Computed values

cubic indium(III) phosphide (space group F-43m, #216), germanium on the indium sublattice at the P-core 30° Shockley partial dislocation, Burgers vector 1/6⟨112⟩, line along ⟨110⟩, glide plane (111), core structure: glide set, with its core atoms paired along the line, one defect per 16.7 Å of line
functional: r²SCAN
nearest-neighbour distance of Ge in the bulk, charge state +1: 2.38 angstrom
Löwdin partial charge of Ge in the bulk for the +1 charge state: 0.35 e

cubic boron monoarsenide (space group F-43m, #216), germanium on the arsenic sublattice at the B-core 30° Shockley partial dislocation, Burgers vector 1/6⟨112⟩, line along ⟨110⟩, glide plane (111), core structure: glide set, with its core atoms paired along the line, one defect per 13.5 Å of line
functional: r²SCAN
Ge nearest-neighbour distance at the dislocation core (q = -1): 2.04 angstrom
Loewdin partial charge of the germanium atom at the dislocation core, for overall defect charge -1: 0.38 e
distance from the dislocation core center to the most stable site, q = -1: 3.1 angstrom
excess Voronoi cell volume in the defect-free core at its preferred segregation site (charge state -1): 7.3 %